Calculated properties

compound  symmetry  theory  result
yttrium disilicate  #11  DFT-r2SCAN  stiffness coefficient c44 71.1 GPa; stiffness coefficient c55 60.3 GPa; stiffness coefficient c66 99.6 GPa; stiffness coefficient c15 -0.3 GPa; stiffness coefficient c25 -18.5 GPa; stiffness coefficient c35 28.7 GPa
turquoise (CuAl6(PO4)4(OH)8·4H2O)  -  DFT-r2SCAN  H–O nearest-neighbor distance 0.97 Å; P–O nearest-neighbor distance 1.52 Å; Al–O nearest-neighbor distance 1.81 Å; Cu–O nearest-neighbor distance 1.90 Å
La5Ge4  #62  DFT-r2SCAN  stiffness coefficient c44 33.1 GPa; stiffness coefficient c55 25.5 GPa; stiffness coefficient c66 12.1 GPa
NbCoSi  #62  DFT-r2SCAN  Im ε_inter at ħω = 3 eV 15; Im ε_inter at ħω = 5 eV 12